SbS2 (space group C2/m) by r2SCAN+rVV10 -> average net Bader charge per Sb atom 1.27 e, average net Bader charge per S atom -0.64 e
Ni6Al2B (space group Fm-3m) by DFT (r2SCAN) -> absorption cross section per particle volume (C_abs/V) for a small sphere immersed in water, 400 to 700 nm 23 μm²/μm³, absorption cross section per particle volume (C_abs/V) for a small sphere immersed in water, 700 to 1350 nm 3.9 μm²/μm³
hexagonal TiTe (titanium monotelluride) (space group P63/mmc, No. 194) by DFT (r2SCAN) -> L* (CIELAB colour) 64, a* 0.00, colour coordinate b* 2, C* (CIELAB color) 2
monoclinic V2RbPS10 (space group Pc, No. 7) by r2SCAN+rVV10 -> electron occupation of the 4p subshell per rubidium atom 6.0, mean energy of the filled rubidium 4p states measured from the valence band edge -10.58 eV, electron occupation of the 3d subshell per vanadium atom 3.8, mean energy of the filled vanadium 3d states measured from the valence band edge -2.08 eV, electron occupation of the 3p subshell per phosphorus atom 2.8, electron occupation of the 3p subshell per sulfur atom 4.4
monoclinic GaInF4 (space group C2/m, No. 12) by r2SCAN shifted to the HSE06 gap -> refractive index n (λ → ∞) 1.80, high-frequency dielectric constant 3.26, n(589 nm) 1.87, double refraction at long wavelengths 0.144, 589 nm birefringence 0.205, Abbe number 15
rhombohedral Ga6Au12Ba (space group R-3m, No. 166) by DFT (r2SCAN) -> absorption cross section per particle volume (C_abs/V) for a small sphere immersed in water, 400 to 700 nm 19 μm²/μm³, absorption cross section per particle volume (C_abs/V) for a small sphere immersed in water, 700 to 1350 nm 2.7 μm²/μm³
C18H8B2N4S4 (space group P-1) by r2SCAN+rVV10 -> average net Bader charge per C atom 0.20 e, average net Bader charge per H atom 0.09 e, average net Bader charge per B atom 1.15 e, average net Bader charge per N atom -1.18 e, average net Bader charge per S atom -0.46 e
trigonal InZr3CN (space group P-3m1, No. 164) by DFT (r2SCAN) -> bulk modulus 155 GPa
monoclinic C10H16ClCuN4S2 (space group C2/c, No. 15) by r2SCAN+rVV10 -> energy above hull (E_hull) 186 meV per atom, cohesive energy per atom 4.40 eV per atom, theoretical density 1.65 g/cm^3
orthorhombic TlK (space group Cmce, No. 64) by DFT (r2SCAN) -> m*_DOS (electrons) 1.0 m_e, effective density of states in the conduction band at 300 K 2.7e+19 cm⁻³, CB1–CB2 separation 0.00 eV, valence-band hole effective mass 0.99 m_e, density-of-states mass md* for holes 2.2 m_e, effective density of states at the valence band edge at 300 K 8.2e+19 cm⁻³
rhombohedral Zn2CaTeO6 (space group R3, No. 146) by DFT (r2SCAN) -> energy separation between the two highest valence bands 0.00 eV
tetragonal NiCo14Cr (space group P4/mmm, No. 123) by DFT (r2SCAN) -> chromium electric field gradient (Vzz) -0.97 ×10²¹ V/m², ηQ(Cr) 0.00, magnitude of the Cr quadrupole coupling constant 3.51 MHz, maximum chromium nuclear quadrupole resonance (NQR) frequency 1.76 MHz, nickel electric field gradient (Vzz) -0.88 ×10²¹ V/m², ηQ(Ni) 0.00
orthorhombic Pu2CdCuO8 (space group Cmmm, No. 65) by r2SCAN shifted to the HSE06 gap -> refractive index na at 589 nm 2.79, RI at 589 nm (along b) 2.41, RI at 589 nm (along c) 3.67
orthorhombic AuPt4La5 (space group Immm, No. 71) by DFT (r2SCAN) -> electron occupation of the 5d subshell per gold atom 9.5, mean energy of the filled gold 5d states measured from the Fermi level -5.24 eV
orthorhombic PdTeO4 (space group Pbcn, No. 60) by DFT (r2SCAN) -> energy separation to the next valence band of the same spin 0.00 eV
CaPuO2I (space group P21/m) by hybrid DFT (HSE06) -> theoretical Eg^dir 3.00 eV
monoclinic MnCs2I4 (space group P21/m, No. 11) by r2SCAN+U+rVV10 -> manganese electric field gradient (Vzz) -0.73 ×10²¹ V/m², ηQ(Mn) 0.89, magnitude of the Mn quadrupole coupling constant 5.81 MHz, maximum manganese nuclear quadrupole resonance (NQR) frequency 1.56 MHz
orthorhombic Cs7SbH2Br2 (space group Imm2, No. 44) by r2SCAN+rVV10 -> electron occupation of the 5p subshell per cesium atom 6.0, mean energy of the filled cesium 5p states measured from the valence band edge -10.10 eV, electron occupation of the 5s subshell per antimony atom 1.8, mean energy of the filled antimony 5s states measured from the valence band edge -7.20 eV, electron occupation of the 5p subshell per antimony atom 4.7, mean energy of the filled antimony 5p states measured from the valence band edge -0.36 eV
orthorhombic Al19Ni5U3 (space group Cmcm, No. 63) by DFT (r2SCAN) -> abs(m_spin) on U (SOC) 2.18 μ_B
rhombohedral TiSc3Mg2S8 (space group R-3m, No. 166) by DFT (r2SCAN) -> average net Bader charge per Mg atom 1.68 e, average net Bader charge per Sc atom 1.90 e, average net Bader charge per Ti atom 1.76 e, average net Bader charge per S atom -1.35 e
hexagonal NaClF2 (space group P63/mmc, No. 194) by DFT (r2SCAN) -> atomic volume 16.8 A^3/atom
trigonal Ir2SrBa3O9 (space group P-3m1, No. 164) by hybrid DFT (HSE06) -> theoretical bandgap 0.00 eV
rhombohedral RhRu2Zr4 (space group R-3m, No. 166) by DFT (r2SCAN) -> reflectance trough wavelength 530 nm, reflectivity at the dip 46 %
YBiO3 (space group Pnma) by DFT (r2SCAN) -> yttrium electric field gradient (Vzz) 2.78 ×10²¹ V/m², ηQ(Y) 0.76, bismuth electric field gradient (Vzz) 20.0 ×10²¹ V/m², ηQ(Bi) 0.53, magnitude of the Bi quadrupole coupling constant 204 MHz, maximum bismuth nuclear quadrupole resonance (NQR) frequency 33.3 MHz